Computed values

According to HSE06 hybrid DFT, the point defect Zn(Ti) in antiferrodistortive SrTiO3 (spin-1/2 center with charge -1 and roughly C1 symmetry) (remark: this charge is never the stable one; some of the distortion may be the host's own) has a net spin on all the O atoms of 1.04 electrons, a net spin on all the Sr atoms of -0.01 electrons, a net spin on all the Ti atoms of -0.05 electrons and a net spin on all the Zn atoms of 0.02 electrons. At the PBEsol on HSE06 geometries level, Y on Zr's site in monoclinic ZrO2 [P21/c] (charge 0, spin 1/2, about C1 symmetry) (remark: a lower, rearranged state exists) shows a net spin on all the O atoms of 1.05 electrons, a net spin on all the Y atoms of -0.01 electrons and a net spin on all the Zr atoms of -0.05 electrons. According to PBEsol on HSE06 geometries, the point defect Ru(Ti) in rutile TiO2 [P4_2/mnm] (charge -1, spin 1/2, about D2h symmetry) has a net spin on all the O atoms of 0.25 electrons, a net spin on all the Ru atoms of 0.72 electrons and a net spin on all the Ti atoms of 0.04 electrons. According to HSE06 hybrid DFT, Sn on Y's site in cubic Y2O3 [Ia-3] (charge -2, spin 1/2, on the Y site with 6 O at a mean 2.28 Å, about C3 symmetry) (remark: this charge is never the stable one) has a net spin on all the O atoms of 0.37 electrons, a net spin on all the Sn atoms of 0.43 electrons and a net spin on all the Y atoms of 0.20 electrons.